Calculated properties

Compound	System	Functional	Remark	Bader charge on the attacked P atom [e]	QTAIM charge of the leaving O atom [e]	Bader effective charge of the Br atom originating from the molecule [e]	net Bader charge on the transferring H [e]
B- and P-doped silica glass with B:P:Si = 3:2:14 (simulated as Si28B6P4O75)	reaction P-O + HBr → P-Br + H-O of one molecule with one P-O bond, at one 1.58 Å bond picked as typical, with the attacked P bonded to 4 O, and the leaving O to 1 B and 1 P at an angle of 140° to the bond, at the transition state	r²SCAN+rVV10	the glass is a bond-switching model; the highest of 2 saddles	3.24	-1.44	-0.32	0.63